* gas-phase dissociative electron attachment e⁻ + B(allyl)Me2 → B(allyl)Me⁻ + CH3: B2GP-PLYP-D3(BJ)//ωB97X-D3(BJ) (remark: not checked against measurements) thermochemical threshold energy at 0 K 2.59 eV
* amorphous SiO2 with 4.1 OH per nm², Hf(NO3)4 adsorbed on a full inhibitor layer of acetic acid (bound by AcOH + OH* → C2H3O2* + H2O; 3.4 per nm²), less one molecule per cell,, 1.45 nm² cell, gas at 10 Pa: transition-state theory on ωB97M-V//r2SCAN+rVV10 (remark: not checked against measurements; one patch of a glass that a learned potential made; the slab has a lower form; with estimated vibrations) log10 of the equilibrium fractional coverage by the intact molecule, ignoring reactions (250 °C) -1.6
* a free-standing (-101) film of 8 cation layers cut from monoclinic (P21/c) ZrO2, 2×1 cell, bare: LDA on r2SCAN+rVV10 geometries (remark: not checked against measurements) surface energy (mean of both faces) 1.52 J/m², energy relative to the bulk monoclinic (P21/c) phase 418.7 meV per cation, magnitude of the difference between its faces' vacuum levels 0.00 eV
* AlCl3 adsorbed on bare hexagonal La2O3(0001), coverage 0.83 per nm², intact: ωB97M-V//r2SCAN+rVV10 (remark: not checked against measurements) adsorption energy (against half a free Al2Cl6 molecule) -2.95 eV
* copper dialuminide (CuAl2) in I4/mcm, No. 140, He interstitial, under 1 bar of He, if no compound forms: PBEsol on rescaled r2SCAN geometries (remark: not checked against measurements) log10 of the solubility in He atoms per host atom (100 °C) -36.9, log10 of the solubility in He atoms per host atom (400 °C) -23.3, log10 of the solubility in He atoms per host atom (800 °C) -17.0
* an isolated pair of neutral Sn and Tl atoms, lowest electronic state found, head-on collision, by centre-of-mass energy: scalar-relativistic MP2 (remark: not checked against measurements) distance of closest approach (at 300 eV) 1.034 Å
* a bilayer of α-In2Se3-type Ga2S3 (fourfold side down) in AbBcA BcCaB stacking, sites lettered from the bottom, anions in capitals: HSE06 on r2SCAN+rVV10 geometries (remark: not checked against measurements) calculated band gap 1.12 eV
* gas-phase dissociative ionization e⁻ + Ti(C5Me5)(OMe)3 → Ti(OMe)3 + C5Me5⁺ + 2 e⁻: ωB97M-V//ωB97X-D3(BJ) (remark: not checked against measurements) thermochemical threshold energy at 0 K 9.69 eV
* gallium(III) nitride (GaN), N self-interstitial, charge 0, spin 1/2, about Cs symmetry, nucleus: Ga with 4 N at 1.88 to 1.94 Å, 1.88 Å from the atom with the most spin: DD-PBE0 on HSE06 geometries quadrupole coupling eQVzz/h of ⁶⁹Ga 20.7 MHz, net spin on the atom (in its Voronoi cell) -0.003 electrons
* InAs (F-43m) at a substitutional C doping level of 6.6×10²⁰ cm⁻³ (As-site dopant fraction x = 3.7%), periodic array of neutral dopants, at the undoped r2SCAN+rVV10 lattice, no spin-orbit coupling: LAK on r2SCAN geometries (remark: not checked against measurements) number of free holes per dopant 1
* In-Ga-Zn oxide (amorphous, 3:1:2 metal atomic ratio), In atom (bonded to 6 O; to 5 O without the defect; 2.78 Å from the defect) at interstitial H (charge -1; as a hydroxyl; nearest metals Zn at 2.3 Å, In at 2.4 Å, In at 2.7 Å, In at 2.8 Å and In at 3.0 Å): DFT-r2SCAN (remark: such values missed their lab check, which had only other elements; a learned potential made the glass; metals trap two of the electrons, and in HSE06 such forms are almost never as stable as charge +1; includes a lasting rearrangement of the glass) quadrupole coupling C_Q of ¹¹⁵In 265 MHz, field-gradient asymmetry η 0.50
* nickel disilicide (NiSi2) in Fm-3m, No. 225, substitutional O (O_Ni) in the off-centre configuration: DFT-r2SCAN (remark: the real crystal may never be dilute in its defects) relaxation volume (192-site supercell) 4.4 Å³, distance from the defect atom to the nearest Si atom 1.66 Å, displacement of the O defect atom from the center of its site 1.32 Å, Bader charge of the O defect atom -1.72 e